Calculated properties

r2SCAN meta-GGA predicts that Zr10Ga3Sb3 (P-62m) has a W_adh with Cu(001) (DFT, r²SCAN) of 2.42 J/m2, a specific interfacial energy in contact with copper (001) using the r2SCAN functional of 0.92 J/m2 and an adhesion-to-cohesion ratio for contact with copper (001) at the r²SCAN level of 0.693.

r2SCAN meta-GGA gives Ti6InSb (Pm-3, #200) a W_adh with Cu(001) (DFT, r²SCAN) of 2.57 J/m2.

r2SCAN meta-GGA predicts that D88 pentatitanium trisilicide has a W_adh with Cu(001) (DFT, r²SCAN) of 3.31 J/m2 and an adhesion-to-cohesion ratio for contact with copper (001) at the r²SCAN level of 0.946.